DFT results

compound  symmetry  method  theoretical band gap [eV]
BaAu2SnSeS3  P1  GW (G0W0@r2SCAN)  2.07
Cd2HgZnTe4  Amm2, orthorhombic  MN12-SX  1.03